formula  space group  method  cell volume per atom [A^3/atom]
CsBiBr$_{6}$  R$\bar{3}$, rhombohedral  r2SCAN+rVV10  34.4